First-principles data

Calculations on GdCuO3 (R-3c) with DFT-r2SCAN yield a conduction-band density-of-states effective mass of 5.8 m₀, a conduction band effective density of states Nc at 300 K of 3.5e+20 per cm³, an energy distance to the next-lowest conduction band with the same spin orientation of 0.59 eV, a mh of 0.75 m₀, a hole DOS effective mass of 2.5 m₀ and a valence band effective density of states Nv at 300 K of 9.8e+19 per cm³.

Calculations on La3Ni2Al2 (Pbcm, #57) with DFT-r2SCAN yield an average QTAIM atomic volume of La of 25.0 Å^3, an average QTAIM atomic volume of Ni of 22.2 Å^3 and an average QTAIM atomic volume of Al of 21.0 Å^3.

Calculations on CoNi5Rh2 (I4/mmm, #139) with DFT-r2SCAN yield a total magnetic moment per atom of 0.96 Bohr magnetons per atom.

Calculations on SrMgZn2Ga2 (P-3m1) with DFT-r2SCAN yield an interband contribution to ε2 at 3 eV of 13 and an interband contribution to ε2 at 5 eV of 5.5.

With DFT-r2SCAN, we obtain for MgRhAsO6 (P-31c, #163) an absolute value of eQV_zz/h at the oxygen nucleus of 4.95 MHz and a highest O NQR frequency of 1.37 MHz.

Calculations on CsBaCo2Br8 (P-1, #2) with r²SCAN+U+rVV10 yield an electric field gradient Vzz at Cs of -5.37 ×10²¹ V/m², an asymmetry parameter η of the Cs EFG tensor of 0.63, an absolute value of eQV_zz/h at the cesium nucleus of 0.446 MHz, a highest Cs NQR frequency of 0.092 MHz, an electric field gradient Vzz at Ba of 3.75 ×10²¹ V/m² and an asymmetry parameter η of the Ba EFG tensor of 0.42.

Calculations on C4H7O3N (Pc, #7) with r²SCAN+rVV10 shifted to the HSE06 gap yield an E_onset (direct absorption, α = 1/μm) of 6.84 eV, a calculated offset of the absorption onset above the band gap of 0.14 eV, an E_onset (direct absorption, α = 10/μm) of 7.08 eV, a direct absorption coefficient at 589 nm of 0.00 per μm and an ideal solar cell efficiency η (thickness L = 0.5 μm, direct absorption) of 0.0 %.

With DFT-r2SCAN, we obtain for Fe2RhIr (P4/mmm, #123) a 3d-projected local density of states at the Fermi level per eV per iron atom of 0.18, a 4d-projected local density of states at the Fermi level per eV per rhodium atom of 0.40 and a 5d-projected local density of states at the Fermi level per eV per iridium atom of 0.19.